{"formula": "Br3 I2 Tl5", "sg": "C2/m, no. 12", "xc": "r2SCAN", "electron effective mass [electron masses]": 0.30}
{"formula": "B7 N4 P3", "sg": "I-4m2, no. 119", "xc": "LDA", "electron effective mass [electron masses]": 0.36}
{"formula": "As1 In5 P4", "sg": "Imm2, no. 44", "xc": "PBEsol+D3(BJ)", "remark": "doubtful: the gap is so narrow that the bands may be inverted", "electron effective mass [electron masses]": 0.02}
{"formula": "NaAlSnTe3Se", "sg": "P1", "xc": "r2SCAN", "electron effective mass [electron masses]": 0.57}
{"formula": "In2Sb2S3Se3", "sg": "R3m", "xc": "HSE06+D3(BJ)", "electron effective mass [electron masses]": 0.24}
{"formula": "F3 Ga1 K1", "sg": "P-1, no. 2", "xc": "vdW-DF2", "electron effective mass [electron masses]": 1.06}
{"formula": "AuInI4", "sg": "I-4", "xc": "r2SCAN", "electron effective mass [electron masses]": 0.39}
{"formula": "Mg2SbAsO6", "sg": "Cmcm", "xc": "mBEEF", "electron effective mass [electron masses]": 0.88}
{"formula": "Na2YAgIBr5", "sg": "P1", "xc": "HSE06", "electron effective mass [electron masses]": 0.42}
{"formula": "Mo1 S4 Sr1", "sg": "I41/a, no. 88", "xc": "PBEsol", "electron effective mass [electron masses]": 0.86}
{"formula": "Cd1 S3 Te1 Zn3", "sg": "P3m1, no. 156", "xc": "HSE06", "electron effective mass [electron masses]": 0.17}
{"formula": "N2 Ti1 Zn1", "sg": "I-42d, no. 122", "xc": "LDA", "electron effective mass [electron masses]": 0.73}